First-principles data

formula & system & method & remark & result \\
\hline
gaseous ScCl(NEt2) & name: chloro(diethylamido)scandium & ωB97M-V//ωB97X-D3(BJ) & not checked against measurements & adiabatic electron affinity including structural rearrangement of the anion 0.85 eV \\
Si(111):H with one H on every atop site & band of the symmetric C-H stretch of CH3 bonded to Si (3 modes per cell) at the reacting site after the step Si-H* + SiMe3(NMe2) → Si-SiMe3* + HNMe2, 1.2 nm² supercell & r2SCAN+rVV10 & not checked against measurements; the product may have lower forms & surface-normal component of the infrared intensity per cell 11 km/mol \\